Simulation summary

We ran PBE+U on GaFe3O6 (space group No. 146) (remark: doubtful: it includes the strain energy of another functional's geometry) and found that its ΔH_mix relative to Fe2O3 (R-3c) and Ga2O3 (R-3c) is -172.7 meV per atom.